Computed values

B3LYP-D4/C-PCM gives the Si-O bond-breaking step in wet etching of SiO2 (modeled by the Si(OH)F2-OSiH3 cluster) by liquid water (no further explicit waters, etchant at 1 mol/L, associative path) (remark: this method missed its lab check) a G(top) − G(bottom) at 25 °C for the two points that set the ωB97M-V barrier of 128.6 kJ mol⁻¹.
rev-vdW-DF2 predicts that the elementary step Ru(CO)5* → Ru(CO)4* + CO* over Ru(0001) in the presence of 7.5 preadsorbed NH species per nm² (1.59 nm² cell) (remark: the layer has a lower arrangement that the search missed) has a length of the breaking Ru-O bond in the transition state of 2.87 Å, a transition-state imaginary-mode wavenumber with immobile slab atoms, sign dropped of 49 cm^-1, a Bader charge on the adsorbate in the transition state (net) of -1.42 e and a zero-point energy contribution to the forward activation barrier of -0.01 eV.